Simulation summary

sigma-9 (114)[11̄0] symmetric tilt grain boundary in bcc W containing Cl, replacing the least crowded tungsten atom, one solute atom for every 0.85 nm²
functional: r2SCAN
remark: this method missed its lab check; the solute relaxes over 1 Å off that site
segregation energy from substitutional solution in bulk tungsten (negative when the solute is bound): -2.47 eV